Simulation summary

Nb2CrFe (P4/mmm), (110) surface, 4.3 Å film
functional: GGA-PBEsol
mean nearest-neighbour (NN) spacing: 2.436 Å
geometric slab thickness excluding atomic radii: 2.231 Å
minimum nearest-neighbour distance: 2.421 Å

HfZr4N5 (Immm), (010) surface, 6.8 Å film
functional: GGA-PBEsol
mean nearest-neighbour (NN) spacing: 2.203 Å
geometric slab thickness excluding atomic radii: 4.727 Å
minimum nearest-neighbour distance: 2.124 Å

Hg4S2SeTe (Cm, #8), (010) surface plane, 6.5-Å-thick slab
functional: GGA-PBEsol
mean nearest-neighbour (NN) spacing: 2.550 Å
geometric slab thickness excluding atomic radii: 5.019 Å
minimum nearest-neighbour distance: 2.461 Å

L12 AuCu3 (Pm-3m, #221), (111) surface plane, 8.6-Å-thick slab
functional: GGA-PBEsol
mean nearest-neighbour (NN) spacing: 2.576 Å
geometric slab thickness excluding atomic radii: 6.513 Å
minimum nearest-neighbour distance: 2.548 Å

Mg2CdO3 (I4/mmm, #139), (110) surface plane, 8.9-Å-thick slab
functional: GGA-PBEsol
mean nearest-neighbour (NN) spacing: 2.126 Å
geometric slab thickness excluding atomic radii: 7.019 Å
minimum nearest-neighbour distance: 2.066 Å

BeCo (Pm-3m, #221), (110) surface plane, 14.5-Å-thick slab
functional: GGA-PBEsol
mean nearest-neighbour (NN) spacing: 2.207 Å
geometric slab thickness excluding atomic radii: 12.73 Å
minimum nearest-neighbour distance: 2.192 Å

orthorhombic magnesium silicon nitride, (010) surface plane, 9.7-Å-thick slab
functional: GGA-PBEsol
mean nearest-neighbour (NN) spacing: 1.793 Å
geometric slab thickness excluding atomic radii: 8.457 Å
minimum nearest-neighbour distance: 1.644 Å

tantalum disilicide (TaSi2), slab cut parallel to the (0001) plane, ~9 Å thick, outermost Ta replaced by Nb
functional: GGA-PBEsol
mean nearest-neighbour (NN) spacing: 2.563 Å
height difference Δz between the highest and lowest atoms: 6.635 Å
shortest interatomic distance between a substituted site and the remainder of the film: 2.532 Å

HfZrS6 (Pm, #6), isolated sheet, N = 2 layers
functional: PBE+D3(BJ)
mean nearest-neighbour (NN) spacing: 2.343 Å
height difference Δz between the highest and lowest atoms: 14.73 Å
average layer-to-layer distance: 8.845 Å

aluminum nitride (AlN), (10-10) surface plane, 8.1-Å-thick slab
functional: GGA-PBE
mean nearest-neighbour (NN) spacing: 1.832 Å
geometric slab thickness excluding atomic radii: 6.230 Å
minimum nearest-neighbour distance: 1.775 Å

WMoS2Se2 (Cm, #8), isolated sheet, thickness 1 layer
functional: PBE+D3(BJ)
mean nearest-neighbour (NN) spacing: 2.447 Å
height difference Δz between the highest and lowest atoms: 3.396 Å
length of lattice vector a: 3.216 Å
b lattice parameter: 5.568 Å

AlB2-type yttrium diboride (P6/mmm, #191), (11-20) surface plane, 9.8-Å-thick slab
functional: r²SCAN
mean nearest-neighbour (NN) spacing: 2.059 Å
geometric slab thickness excluding atomic radii: 8.585 Å
minimum nearest-neighbour distance: 1.641 Å

MgZnO2 (Cm, #8), (010) surface plane, 4.9-Å-thick slab
functional: GGA-PBEsol
mean nearest-neighbour (NN) spacing: 1.901 Å
geometric slab thickness excluding atomic radii: 3.277 Å
minimum nearest-neighbour distance: 1.852 Å

bcc iron (Im-3m, #229), (001) surface plane, 15.6-Å-thick slab
functional: GGA-PBE
mean nearest-neighbour (NN) spacing: 2.453 Å
geometric slab thickness excluding atomic radii: 14.28 Å
minimum nearest-neighbour distance: 2.442 Å

Pt4InSb (C2/m, #12), (010) surface plane, 5.9-Å-thick slab
functional: GGA-PBEsol
mean nearest-neighbour (NN) spacing: 2.620 Å
geometric slab thickness excluding atomic radii: 4.522 Å
minimum nearest-neighbour distance: 2.596 Å

Fe2PtPd (I4/mmm, #139), (100) surface plane, 5.7-Å-thick slab
functional: GGA-PBEsol
mean nearest-neighbour (NN) spacing: 2.595 Å
geometric slab thickness excluding atomic radii: 3.827 Å
minimum nearest-neighbour distance: 2.552 Å

Ti2VCN2 (P-3m1), (10-10) surface, 7.8 Å film
functional: GGA-PBE
remark: doubtful
mean nearest-neighbour (NN) spacing: 1.969 Å
geometric slab thickness excluding atomic radii: 6.636 Å
minimum nearest-neighbour distance: 1.824 Å

SnGeS3 (P21/c), sheet, 2 layers
functional: rev-vdW-DF2
mean nearest-neighbour (NN) spacing: 2.318 Å
height difference Δz between the highest and lowest atoms: 14.38 Å
average layer-to-layer distance: 7.052 Å

Ga2SeS (P3m1, #156), isolated sheet, thickness 1 layer
functional: PBE+D3(BJ)
mean nearest-neighbour (NN) spacing: 2.410 Å
height difference Δz between the highest and lowest atoms: 4.726 Å
length of lattice vector a: 3.679 Å

NbMoAs2 (P21/m, #11), (010) surface plane, 5.2-Å-thick slab
functional: GGA-PBE
mean nearest-neighbour (NN) spacing: 2.492 Å
geometric slab thickness excluding atomic radii: 3.800 Å
minimum nearest-neighbour distance: 2.363 Å

tantalum diarsenide (TaAs2) (C2/m, #12), (110) surface plane, 6.2-Å-thick slab
functional: GGA-PBEsol
mean nearest-neighbour (NN) spacing: 2.596 Å
geometric slab thickness excluding atomic radii: 5.261 Å
minimum nearest-neighbour distance: 2.562 Å

FeSi-type RuGe, (001) surface plane, 4.8-Å-thick slab
functional: GGA-PBEsol
mean nearest-neighbour (NN) spacing: 2.391 Å
geometric slab thickness excluding atomic radii: 3.077 Å
minimum nearest-neighbour distance: 2.390 Å

WMoO6 (Pmn21, #31), isolated sheet, thickness 1 layer
functional: r2SCAN+rVV10
mean nearest-neighbour (NN) spacing: 1.776 Å
height difference Δz between the highest and lowest atoms: 6.334 Å
length of lattice vector a: 3.704 Å
b lattice parameter: 3.811 Å

Pb2SSe (R-3m, #166), (11-20) surface plane, 4.3-Å-thick slab
functional: GGA-PBE
mean nearest-neighbour (NN) spacing: 2.758 Å
geometric slab thickness excluding atomic radii: 1.985 Å
minimum nearest-neighbour distance: 2.726 Å